{"compound": "Sc3AgGa2(10-10) slab", "space_group": "P-3m1", "method": "r²SCAN", "workfunction [eV]": 3.5}
{"compound": "La2Pd3Cd(111) slab", "space_group": "Pnma", "method": "r²SCAN", "workfunction [eV]": 2.9}
{"compound": "AuIn2(331) slab", "space_group": "Fm-3m", "method": "r2SCAN+rVV10", "workfunction [eV]": 4.3}
{"compound": "AgGa", "space_group": "Pnma", "system": "(010) surface", "method": "RPBE", "workfunction [eV]": 4.0}
{"compound": "BaCuP(10-12) slab", "space_group": "P63/mmc", "method": "r²SCAN", "workfunction [eV]": 2.6}
{"compound": "Sc3Co", "space_group": "Cmcm", "system": "(041) surface, no spin", "method": "r²SCAN", "workfunction [eV]": 3.1}
{"compound": "CrNi6Cu(113) slab", "space_group": "P4/mmm", "method": "r²SCAN", "workfunction [eV]": 4.7}
{"compound": "LaPd2Cu", "space_group": "Pnma", "system": "(100) surface", "method": "r²SCAN", "workfunction [eV]": 2.5}
{"compound": "HfMoTc(100) slab", "space_group": "Imma", "method": "r²SCAN", "workfunction [eV]": 4.2}
{"compound": "Nb6OsAl(312) slab", "space_group": "Pm-3", "method": "r²SCAN", "workfunction [eV]": 3.8}
{"compound": "Nb2Si(312) slab", "space_group": "I4/mcm", "method": "r²SCAN", "workfunction [eV]": 4.1}
{"compound": "Sc6IrSb2", "space_group": "P-62m", "system": "(10-10) surface", "method": "r2SCAN+rVV10", "workfunction [eV]": 3.4}
{"compound": "ZrVW(013) slab", "space_group": "Imma", "method": "r²SCAN", "workfunction [eV]": 3.8}
{"compound": "Ag3SeF2(011) slab", "space_group": "Immm", "method": "r2SCAN+rVV10", "workfunction [eV]": 5.5}
{"compound": "MoP(11-22) slab", "space_group": "P-6m2", "method": "r²SCAN", "workfunction [eV]": 4.5}
{"compound": "FeCoB(111) slab", "space_group": "Fmmm", "method": "r²SCAN", "workfunction [eV]": 4.4}
{"compound": "Ti2MoGe6(110) slab", "space_group": "C222", "method": "r²SCAN", "workfunction [eV]": 4.1}
{"compound": "Fe2Pt3(100) slab", "space_group": "Fdd2", "method": "r²SCAN", "workfunction [eV]": 5.1}
{"compound": "Nb7Zn6(10-17) slab", "space_group": "R-3m", "method": "r²SCAN", "workfunction [eV]": 3.7}
{"compound": "Sr2Sb(0001) slab", "space_group": "R-3m", "method": "r2SCAN+rVV10", "workfunction [eV]": 2.6}
{"compound": "Ta2MoOs(331) slab", "space_group": "Fm-3m", "method": "r²SCAN", "workfunction [eV]": 4.2}
{"compound": "Mn3RuAl4(011) slab", "space_group": "Pmma", "method": "r²SCAN", "workfunction [eV]": 4.3}
{"compound": "DyHg3", "space_group": "P63/mmc", "system": "(10-10) surface", "method": "r²SCAN", "workfunction [eV]": 4.1}
{"compound": "RhAuSn2(10-10) slab", "space_group": "P-3m1", "method": "r²SCAN", "workfunction [eV]": 4.4}